| formula | system | method | Nb–O(carboxyl) Wiberg bond index | Wiberg bond index for Nb–O(oxido) | Nb–OH Wiberg bond index (min) | max Wiberg BO for Nb–hydroxo bonds | lowest Nb–H2O bond order (Wiberg) | maximum Nb–OH₂ Wiberg bond index |
|---|---|---|---|---|---|---|---|---|
| [NbO(C₂H₃O₂)(OH)₂(H₂O)₂] in water | distorted octahedral, singlet, ligand bound by 1 carboxyl O; ligand, in any protonation state: acetate | ωB97M-V/SMD//B3LYP-D4 with no outer waters | 0.50 | 1.84 | 0.85 | 0.87 | 0.17 | 0.32 |